Simulation summary

Task: estimate the r2SCAN+rVV10 result for CoPt2Se6 (C2/m) (remark: elastically unstable).
Answer: elastic stiffness C44 37.6 GPa, elastic stiffness C55 7.4 GPa, elastic stiffness C66 0.0 GPa, elastic stiffness C15 -4.3 GPa, elastic stiffness C25 15.3 GPa and elastic stiffness C35 13.2 GPa

Q: What does DFT-r2SCAN give for VAgAl2 (P4/mmm)?
A: The elastic stiffness C11 is 271 GPa, the elastic stiffness C12 is 18.3 GPa, the elastic stiffness C13 is 81.3 GPa, the elastic stiffness C33 is 177 GPa, the elastic stiffness C44 is 66.7 GPa and the elastic stiffness C66 is 35.8 GPa.

Task: estimate the DFT-r2SCAN result for Ca2Ag3Au (Cm).
Answer: elastic stiffness C11 85.0 GPa, elastic stiffness C12 53.9 GPa, elastic stiffness C13 47.5 GPa, elastic stiffness C22 96.7 GPa, elastic stiffness C23 56.1 GPa and elastic stiffness C33 71.0 GPa

Q: What does DFT-r2SCAN give for Pt2CuZn (Cmmm)?
A: The elastic stiffness C44 is 97.1 GPa, the elastic stiffness C55 is 60.5 GPa and the elastic stiffness C66 is 96.4 GPa.

Task: estimate the r2SCAN+rVV10 result for In3BiTe (P21/m).
Answer: elastic stiffness C44 22.7 GPa, elastic stiffness C55 15.4 GPa, elastic stiffness C66 14.9 GPa, elastic stiffness C15 2.0 GPa, elastic stiffness C25 2.5 GPa and elastic stiffness C35 -1.9 GPa

Q: What does DFT-r2SCAN give for Hf3As2 (Pnma)?
A: The elastic stiffness C11 is 233 GPa, the elastic stiffness C12 is 105 GPa, the elastic stiffness C13 is 85.5 GPa, the elastic stiffness C22 is 203 GPa, the elastic stiffness C23 is 120 GPa and the elastic stiffness C33 is 230 GPa.

Q: What does DFT-r2SCAN give for Nb5S2 (C2/c)?
A: The elastic stiffness C11 is 274 GPa, the elastic stiffness C12 is 145 GPa, the elastic stiffness C13 is 158 GPa, the elastic stiffness C22 is 229 GPa, the elastic stiffness C23 is 159 GPa and the elastic stiffness C33 is 307 GPa.

Q: What does DFT-r2SCAN give for La4CuGa3 (P4/mmm)?
A: The elastic stiffness C11 is 81.6 GPa, the elastic stiffness C12 is 35.1 GPa, the elastic stiffness C13 is 46.1 GPa, the elastic stiffness C33 is 80.0 GPa, the elastic stiffness C44 is 30.7 GPa and the elastic stiffness C66 is 40.3 GPa.

Q: What does r2SCAN+U+rVV10 give for CsTiBr3 (C2/m)?
A: The elastic stiffness C11 is 35.1 GPa, the elastic stiffness C12 is 11.3 GPa, the elastic stiffness C13 is 7.4 GPa, the elastic stiffness C22 is 35.3 GPa, the elastic stiffness C23 is 7.4 GPa and the elastic stiffness C33 is 42.9 GPa.

Q: What does r2SCAN+rVV10 give for Ba3Zn2Bi2Sb2 (C2/m)?
A: The elastic stiffness C11 is 62.8 GPa, the elastic stiffness C12 is 22.9 GPa, the elastic stiffness C13 is 15.5 GPa, the elastic stiffness C22 is 59.8 GPa, the elastic stiffness C23 is 32.2 GPa and the elastic stiffness C33 is 58.2 GPa.

Q: What does DFT-r2SCAN give for V5Ir4Pt (P4/mmm)?
A: The elastic stiffness C11 is 500 GPa, the elastic stiffness C12 is 105 GPa, the elastic stiffness C13 is 206 GPa, the elastic stiffness C33 is 436 GPa, the elastic stiffness C44 is 153 GPa and the elastic stiffness C66 is 65.2 GPa.

Task: estimate the DFT-r2SCAN result for La2CoPtC (P4/mmm).
Answer: elastic stiffness C11 177 GPa, elastic stiffness C12 72.5 GPa, elastic stiffness C13 36.2 GPa, elastic stiffness C33 270 GPa, elastic stiffness C44 17.2 GPa and elastic stiffness C66 38.5 GPa

Q: What does r2SCAN+rVV10 give for C5H14Cl4N3Sb (P-1)?
A: The elastic stiffness C24 is 0.1 GPa, the elastic stiffness C25 is 2.7 GPa, the elastic stiffness C26 is -2.0 GPa, the elastic stiffness C34 is 1.1 GPa, the elastic stiffness C35 is -3.3 GPa and the elastic stiffness C36 is 0.7 GPa.

Task: estimate the r2SCAN+rVV10 result for Nb7S12 (C2/m).
Answer: elastic stiffness C11 195 GPa, elastic stiffness C12 50.2 GPa, elastic stiffness C13 19.0 GPa, elastic stiffness C22 195 GPa, elastic stiffness C23 18.9 GPa and elastic stiffness C33 85.5 GPa

Q: What does DFT-r2SCAN give for ScZrAl2 (Pmmm)?
A: The elastic stiffness C11 is 149 GPa, the elastic stiffness C12 is 71.3 GPa, the elastic stiffness C13 is 59.7 GPa, the elastic stiffness C22 is 126 GPa, the elastic stiffness C23 is 78.6 GPa and the elastic stiffness C33 is 142 GPa.

Q: What does DFT-r2SCAN give for YMg2In3 (Cmmm)?
A: The elastic stiffness C44 is 42.1 GPa, the elastic stiffness C55 is 43.3 GPa and the elastic stiffness C66 is 42.1 GPa.

Q: What does r2SCAN+U give for Co2Mn3O8 (Pmn21)?
A: The elastic stiffness C11 is 351 GPa, the elastic stiffness C12 is 120 GPa, the elastic stiffness C13 is 98.9 GPa, the elastic stiffness C22 is 327 GPa, the elastic stiffness C23 is 101 GPa and the elastic stiffness C33 is 214 GPa.

Q: What does DFT-r2SCAN give for Sc4Co3Pd (P4/mmm)?
A: The elastic stiffness C11 is 184 GPa, the elastic stiffness C12 is 64.5 GPa, the elastic stiffness C13 is 61.4 GPa, the elastic stiffness C33 is 191 GPa, the elastic stiffness C44 is 59.2 GPa and the elastic stiffness C66 is 65.3 GPa.

Task: estimate the r2SCAN+U+rVV10 result for Tl2MoBr6 (I4/m).
Answer: elastic stiffness C11 42.6 GPa, elastic stiffness C12 8.6 GPa, elastic stiffness C13 15.9 GPa, elastic stiffness C33 32.7 GPa, elastic stiffness C44 5.8 GPa and elastic stiffness C66 3.7 GPa

Q: What does DFT-r2SCAN give for BaNi2In (P63/mmc)?
A: The elastic stiffness C11 is 125 GPa, the elastic stiffness C12 is 74.9 GPa, the elastic stiffness C13 is 22.7 GPa, the elastic stiffness C33 is 84.4 GPa and the elastic stiffness C44 is 11.5 GPa.

Q: What does DFT-r2SCAN give for Ge7Si9 (P1)?
A: The elastic stiffness C45 is -0.1 GPa, the elastic stiffness C46 is 0.0 GPa and the elastic stiffness C56 is 0.0 GPa.

Task: estimate the r2SCAN+rVV10 result for Sn2SeS3 (Pm).
Answer: elastic stiffness C46 -0.9 GPa

Task: estimate the r2SCAN+rVV10 result for Ba2ZnGeO (P21/m).
Answer: elastic stiffness C44 28.5 GPa, elastic stiffness C55 26.3 GPa, elastic stiffness C66 22.2 GPa, elastic stiffness C15 2.7 GPa, elastic stiffness C25 0.6 GPa and elastic stiffness C35 8.7 GPa

Task: estimate the r2SCAN+rVV10 result for C12H10N2PtS2 (C2/c).
Answer: elastic stiffness C46 1.9 GPa